DFT results

Crystal & Symmetry & System & Functional & Remark & Result \\
\hline
chalcopyrite ZnSnP₂ & - & conduction electrons & r2SCAN+SOC & - & peak thermoelectric power factor per relaxation time at 300 K for a thermopower magnitude of 100 μV/K or more 15 ×10¹⁰ W/(m K² s) \\
K₂GeAs₂ & Ibam & p-type carriers & r2SCAN+SOC & The undoped crystal's own electrons and holes change the coefficient by 10 μV/K or more up to 10¹⁸ per cm³ at 900 K, and the second set's often at heavier doping and lower temperature too. Those values hang on the gap, and on giving electrons and holes the same relaxation time. r2SCAN usually makes a gap too narrow. HSE06 gives these bands a gap of 1.58 eV & peak thermoelectric power factor per relaxation time at 300 K 8.7 ×10¹⁰ W/(m K² s); peak thermoelectric power factor per relaxation time at 600 K 19 ×10¹⁰ W/(m K² s); peak thermoelectric power factor per relaxation time at 900 K 25 ×10¹⁰ W/(m K² s) \\
Ca₂MgBiN & P4/mmm & p-type carriers & HSE06+SOC & - & peak thermoelectric power factor per relaxation time at 300 K 1.8 ×10¹⁰ W/(m K² s); peak thermoelectric power factor per relaxation time at 600 K 6.3 ×10¹⁰ W/(m K² s); peak thermoelectric power factor per relaxation time at 900 K 13 ×10¹⁰ W/(m K² s) \\
wadsleyite (Mg₂SiO₄) & - & conduction electrons & r2SCAN+SOC & - & peak thermoelectric power factor per relaxation time at 300 K 2.7 ×10¹⁰ W/(m K² s); peak thermoelectric power factor per relaxation time at 600 K 7.4 ×10¹⁰ W/(m K² s); peak thermoelectric power factor per relaxation time at 900 K 13 ×10¹⁰ W/(m K² s) \\
LaInO₃ & P6₃/mmc & conduction electrons & r2SCAN+SOC & - & peak thermoelectric power factor per relaxation time at 300 K 2.6 ×10¹⁰ W/(m K² s); peak thermoelectric power factor per relaxation time at 600 K 7.5 ×10¹⁰ W/(m K² s); peak thermoelectric power factor per relaxation time at 900 K 13 ×10¹⁰ W/(m K² s) \\
SrAuScTe₃ & P2₁/m & p-type carriers & r2SCAN+SOC & The undoped crystal's own electrons and holes change the coefficient by 10 μV/K or more up to 10¹⁹ per cm³ at 600 K and up to 10¹⁹ at 900 K, and the second set's often at heavier doping and lower temperature too. Those values hang on the gap, and on giving electrons and holes the same relaxation time. r2SCAN usually makes a gap too narrow. HSE06 gives these bands a gap of 0.57 eV & peak thermoelectric power factor per relaxation time at 300 K 3.3 ×10¹⁰ W/(m K² s); peak thermoelectric power factor per relaxation time at 600 K 8.7 ×10¹⁰ W/(m K² s); peak thermoelectric power factor per relaxation time at 900 K 14 ×10¹⁰ W/(m K² s) \\
Al₂(CN₂)₃ & R-3c & p-type carriers & r2SCAN+SOC & - & peak thermoelectric power factor per relaxation time at 300 K 26 ×10¹⁰ W/(m K² s); peak thermoelectric power factor per relaxation time at 600 K 54 ×10¹⁰ W/(m K² s); peak thermoelectric power factor per relaxation time at 900 K 67 ×10¹⁰ W/(m K² s) \\
alpha-GeSe & - & p-type carriers & HSE06+SOC & - & peak thermoelectric power factor per relaxation time at 300 K for a thermopower magnitude of 100 μV/K or more 12 ×10¹⁰ W/(m K² s) \\
CuSi₂P₃ & Imm2 & conduction electrons & HSE06+SOC & - & peak thermoelectric power factor per relaxation time at 300 K for a thermopower magnitude of 100 μV/K or more 8.0 ×10¹⁰ W/(m K² s); peak thermoelectric power factor per relaxation time at 600 K for a thermopower magnitude of 100 μV/K or more 36 ×10¹⁰ W/(m K² s) \\
CdAl4Sb4S & R3m & electrons & r2SCAN+SOC & The undoped crystal's own electrons and holes change the coefficient by 10 μV/K or more up to 10¹⁸ per cm³ at 900 K, and the second set's often at heavier doping and lower temperature too. Those values hang on the gap, and on giving electrons and holes the same relaxation time. r2SCAN usually makes a gap too narrow. HSE06 gives these bands a gap of 1.14 eV & peak thermoelectric power factor per relaxation time at 600 K for a thermopower magnitude of 100 μV/K or more 4.3 ×10¹⁰ W/(m K² s) \\
AuAlTe₂ & Ibam & p-type carriers & HSE06+SOC & - & peak thermoelectric power factor per relaxation time at 300 K 3.5 ×10¹⁰ W/(m K² s); peak thermoelectric power factor per relaxation time at 600 K 10 ×10¹⁰ W/(m K² s); peak thermoelectric power factor per relaxation time at 900 K 19 ×10¹⁰ W/(m K² s) \\
Ba2Sr3CaMg2Si4O16 & Pm & electrons & HSE06+SOC & - & peak thermoelectric power factor per relaxation time at 300 K 2.7 ×10¹⁰ W/(m K² s); peak thermoelectric power factor per relaxation time at 600 K 8.3 ×10¹⁰ W/(m K² s); peak thermoelectric power factor per relaxation time at 900 K 16 ×10¹⁰ W/(m K² s) \\
Mg₃MoN₄ & C2/m & conduction electrons & HSE06+SOC & - & peak thermoelectric power factor per relaxation time at 300 K for a thermopower magnitude of 100 μV/K or more 5.9 ×10¹⁰ W/(m K² s) \\
Bi₄O₄Se₃ & Amm2 & p-type carriers & r2SCAN+SOC & The undoped crystal's own electrons and holes change the coefficient by 10 μV/K or more up to 10¹⁹ per cm³ at 600 K and up to 10¹⁹ at 900 K, and the second set's often at heavier doping and lower temperature too. Those values hang on the gap, and on giving electrons and holes the same relaxation time. r2SCAN usually makes a gap too narrow. HSE06 gives these bands a gap of 0.71 eV & peak thermoelectric power factor per relaxation time at 300 K 8.8 ×10¹⁰ W/(m K² s); peak thermoelectric power factor per relaxation time at 600 K 16 ×10¹⁰ W/(m K² s); peak thermoelectric power factor per relaxation time at 900 K 21 ×10¹⁰ W/(m K² s) \\
Ga₃PTe₃ & Cm & p-type carriers & r2SCAN+SOC & The undoped crystal's own electrons and holes change the coefficient by 10 μV/K or more up to 10¹⁹ per cm³ at 300 K, up to 10²⁰ at 600 K and up to 10²⁰ at 900 K, and the second set's often at heavier doping and lower temperature too. Those values, of which some even have their sign reversed, hang on the gap, and on giving electrons and holes the same relaxation time. r2SCAN usually makes a gap too narrow. HSE06 gives these bands a gap of 0.38 eV & peak thermoelectric power factor per relaxation time at 300 K 7.9 ×10¹⁰ W/(m K² s); peak thermoelectric power factor per relaxation time at 600 K 19 ×10¹⁰ W/(m K² s); peak thermoelectric power factor per relaxation time at 900 K 24 ×10¹⁰ W/(m K² s) \\
ZnGeAsP & Cc & p-type carriers & HSE06+SOC & - & peak thermoelectric power factor per relaxation time at 300 K for a thermopower magnitude of 100 μV/K or more 8.1 ×10¹⁰ W/(m K² s); peak thermoelectric power factor per relaxation time at 600 K for a thermopower magnitude of 100 μV/K or more 35 ×10¹⁰ W/(m K² s) \\